{"formula": "P2TeSeS", "sg": "C2/m", "xc": "rMS-RPBEl", "remark": "doubtful: it includes the strain energy of another functional's geometry", "formation energy [eV per atom]": 0.19}